{"formula": "Cd1 S1 Se1 Te2 Zn3", "sg": "#8", "xc": "GGA-PBEsol", "theoretical minimum direct band gap [eV]": 0.693}
{"formula": "hafnium tin oxide HfSn3O8", "sg": "#21", "case": "-1.5% biaxial strain in the (001) plane", "xc": "rev-vdW-DF2", "theoretical energy band gap [eV]": 2.5}